DFT results

r2SCAN+rVV10//rev-vdW-DF2 predicts that the reaction H2O* → OH* + H* on Al/Rh-terminated RhAl(110) precovered with 3.0 AlCl per nm² (1.01 nm² cell) (remark: not checked against measurements; the search may have missed a lower arrangement of the layer) has a reaction energy (each species adsorbed separately) of -0.60 eV.
r2SCAN with semicore states predicts that an O atom (bonded to 2 In and 1 Ga at 1.90 to 2.10 Å) in amorphous multicomponent oxide with In, Ga and Zn cations in a mole ratio of 2:1:3 (defect-free, melt-quenched sample 6) (remark: such values missed their lab check; a learned potential made the glass) has a quadrupole coupling C_Q of ¹⁷O of 5.19 MHz.
r2SCAN-D4/SMD//B3LYP-D4 gives the aqueous oxidation of the Si-Si bond of SiF3-SiF3 (a cluster model of silicon) by peracetic acid (3 extra explicit H2O, [etchant] = 1 M, multistep oxidation, not the lowest path found) (remark: this method missed its lab check) a Gibbs energy barrier at 25 °C (largest rise from the reactants or any minimum reached first) of 26.0 kJ/mol.
DFT (r2SCAN) gives F on N's site with added H near the interface of Si3N4 on the polar faces of GaN (Si3N4/GaN interface 1, gallium-polar (0001) orientation of the GaN, 6.1 Å into the GaN) (remark: one site in one model; not checked against measurements) a passivation reaction energy (negative if exothermic) exchanging atoms with H2 molecules (Fermi level at mid-gap of GaN) of 0.74 eV.
rev-vdW-DF2//r2SCAN+rVV10 predicts that the reaction Hf(HCOO)2* + 2 F* → HfF2(HCOO)2(g) at the added Hf atom (originally bonded to 6 F) on HfF4(100) with a single HfF4 unit added (A = 1.52 nm² per surface cell) (remark: not checked against measurements) has a desorption energy of the etch product of 2.64 eV.
B3LYP-D4/C-PCM with no outer waters predicts that [Si(C2O4)3]2- (solvent: water) (octahedral, singlet, ligand bound by 6 carboxyl O; ligand, in any protonation state: oxalate) has a bond length from Si to the ligand's carboxyl O of 1.785 Å.
DFT (r2SCAN) predicts that Ir interstitial in a-LaAlO3 (charge state +2, averaged over the lowest-energy site in each cell) (remark: this method missed its lab check; a learned potential made the glass) has a distance from Ir to its nearest atom of 1.94 Å.
r2SCAN+rVV10 on rev-vdW-DF2 geometries predicts that an ordered monolayer of the amine C12H27N (R-NH2 → RNH2*, R = dodecyl) on bare WC(0001), ending in W (remark: this kind of calculation missed its lab check) has a packing density with the lowest energy per molecule (out of 3.9, 4.55 and 5.47) of 3.90 molecules/nm².
PBEsol on HSE06 geometries gives tin-site osmium (OsSn) in rutile SnO2 (charge +1, spin 3/2, about D2h symmetry, nucleus: Os with 6 O at 1.96 to 1.98 Å, part of the defect and with the most spin) a net spin on the atom (in its Voronoi cell) of 1.877 electrons.
r2SCAN+rVV10 predicts that the band of the Mo-Cl stretch of Cl bonded to Mo (mixed with the antisymmetric Ti-N stretch of N bonded to Mo and three Ti; one mode per cell) at the reacting site after the step N-H* + MoO2Cl2 → N-MoO2Cl* + HCl on TiN(111) capped by a complete NH layer at the positions of the next N layer (A_cell = 0.9 nm²) (remark: not checked against measurements; an idealized termination; the product may have lower forms) has an infrared intensity (per cell, field normal to the surface) of 9.9 km/mol.
PW6B95-D3(BJ)//ωB97X-D3(BJ) predicts that the gas-phase ligand exchange YCl3 + Al(N(CH3)2)3 → Y(N(CH3)2)Cl2 + Al(N(CH3)2)2Cl (remark: not checked against measurements) has a reaction enthalpy at 298 K of 24.3 kJ/mol.
r2SCAN + T-matrix and Boltzmann transport gives Pt on Ga's site in ZnInGaO4 (R3m) (ordered model, charge -1, Pt relaxed off the site, no free-carrier scattering, 1e20 defects/cm³) (remark: this method missed its lab check on dopants that give free carriers; the defect's scattering is probably a little low; the real, disordered material conducts heat much less well) a lattice thermal conductivity at 300 K (perpendicular to c) of 18.3 W/(m K) and a lattice thermal conductivity at 300 K (along c) of 13.6 W/(m K).